First-principles data

A 2D sheet of GeS (+1.5% biaxial strain in its plane) was studied in PBE+D3(BJ), where its CBM depth below vacuum equals 3.25 eV. Within GGA-PBE, SrTiO3 (P4mm) (+0.8% biaxial strain in the (001) plane) (remark: doubtful: it includes the strain energy of another functional's geometry) is found to have a total energy per atom referenced to zero strain of -2.782 meV atom⁻¹. Within LDA, SnGeS3Se (P1) (+3% biaxial strain in the (001) plane) is found to have a theoretical direct gap Eg,dir of 1.728 eV. InAl2 (I4/mmm, tetragonal) (at 12 GPa) was studied in GGA-PBEsol (remark: doubtful), where its avg. Fermi velocity vF equals 11.73 10⁵ m/s.